Computed values

Q: What does DFT (r2SCAN) give for CaRhO6Br [P312, #149]?
A: The elastic constant C13 is 58.33 GPa, the elastic constant C33 is 124.5 GPa, the elastic constant C44 is 49.67 GPa, the Poisson's ratio (Voigt–Reuss–Hill average) is 0.279, the polycrystalline longitudinal sound velocity is 6.341 km s⁻¹ and the transverse elastic wave velocity in the polycrystal is 3.511 km s⁻¹.

Task: estimate the DFT (PBEsol) result for Ti2Mn2Ir2GaAl [P-4m2] (remark: without LO-TO splitting).
Answer: highest Γ-point phonon frequency 347 1/cm